Simulation summary

rock-salt SrSe (Fm-3m); diffusion Monte Carlo on cohesion (with LDA's fixed nodes); diffusion Monte Carlo cohesive energy: 4.53 eV/atom [experiment: cohesive energy = 191 kcal/mol (298 K)]
monoclinic zinc molybdenum oxide (P2/c, #13); diffusion Monte Carlo on cohesion (with LDA's fixed nodes); diffusion Monte Carlo cohesive energy: 4.87 eV/atom
calcium ferrite-type CaAl2O4 (Pnma); diffusion Monte Carlo on cohesion (with LDA's fixed nodes); diffusion Monte Carlo cohesive energy: 6.20 eV/atom
LiScO2 (I41/amd); diffusion Monte Carlo on cohesion (with LDA's fixed nodes); diffusion Monte Carlo cohesive energy: 6.07 eV/atom
rhombohedral tellurium(VI) oxide (R-3c, #167); diffusion Monte Carlo on cohesion (with LDA's fixed nodes); diffusion Monte Carlo cohesive energy: 3.26 eV/atom
antiferroelectric potassium cyanide; diffusion Monte Carlo on cohesion (with LDA's fixed nodes); diffusion Monte Carlo cohesive energy: 4.82 eV/atom
monoclinic MgTeO4 (P2_1/c, #14); diffusion Monte Carlo on cohesion (with LDA's fixed nodes); diffusion Monte Carlo cohesive energy: 4.10 eV/atom
triclinic Cs5CI4 (P-1, #2); diffusion Monte Carlo on cohesion (with LDA's fixed nodes); diffusion Monte Carlo cohesive energy: 3.10 eV/atom
monoclinic SbB2O3F3 (Cm, #8); diffusion Monte Carlo on cohesion (with LDA's fixed nodes); diffusion Monte Carlo cohesive energy: 5.33 eV/atom
MgBeH4 (Pnma); diffusion Monte Carlo on cohesion (with LDA's fixed nodes); diffusion Monte Carlo cohesive energy: 2.58 eV/atom
chalcopyrite BeSiAs2; diffusion Monte Carlo on cohesion (with LDA's fixed nodes); diffusion Monte Carlo cohesive energy: 3.78 eV/atom
chalcopyrite NaPN2; diffusion Monte Carlo on cohesion (with LDA's fixed nodes); diffusion Monte Carlo cohesive energy: 4.31 eV/atom
orthorhombic Cs2SiSb2 (Ibam, #72); diffusion Monte Carlo on cohesion (with LDA's fixed nodes); diffusion Monte Carlo cohesive energy: 2.72 eV/atom
trigonal CaCl2F12 (P-3, #147); diffusion Monte Carlo on cohesion (with LDA's fixed nodes); diffusion Monte Carlo cohesive energy: 2.00 eV/atom
α-aluminum orthoarsenate; diffusion Monte Carlo on cohesion (with LDA's fixed nodes); diffusion Monte Carlo cohesive energy: 5.20 eV/atom
tetragonal Be4SiC3 (I-4m2, #119); diffusion Monte Carlo on cohesion (with LDA's fixed nodes); diffusion Monte Carlo cohesive energy: 5.30 eV/atom